Simulation summary

Crystal & Symmetry & System & Functional & Remark & Result \\
\hline
rock salt NSc & - & - & r2SCAN & - & lattice thermal conductivity along the most conductive direction at 300 K (BTE, r2SCAN) 39.38 W/(m·K) \\
Na2AgAuSe2 & C2/m & - & r2SCAN & - & static dielectric constant ε0 8 \\
Ba4CsFe2Nb6O24Rb3 & R3m, no. 160 & - & PBEsol+U & - & static dielectric constant ε0 179 \\
IrNdOs3Sb12 & R-3, no. 148 & (02-21) surface plane & r2SCAN & - & surface energy per unit area 1.0 J/m^2 \\
CaTa2O6 & P-31m & - & r2SCAN & - & incompressibility 115 GPa \\
KTaSb2O6 & P-3m1 & (0001) surface & r2SCAN & - & surface energy per unit area 0.3 J/m^2 \\
GaMoO3 & P63/mmc, no. 194 & temperature: 300 & r2SCAN+U & without scattering by spins & largest eigenvalue of κ_lat (r2SCAN+U, phonon BTE, T = 300 K) 55.21 W/(m·K); average lattice thermal conductivity of the isotopically pure crystal at 300 K (BTE, r2SCAN+U) 53.99 W/(m·K); κL along a at 300 K (BTE, r2SCAN+U) 55.21 W/(m·K); b-axis κL at 300 K from the phonon BTE with r2SCAN+U 55.21 W/(m·K); κL along c at 300 K (r2SCAN+U, phonon BTE) 43.96 W/(m·K) \\
InO4W & C2/m, no. 12 & - & PBEsol & - & calculated band-gap energy 0.7 eV \\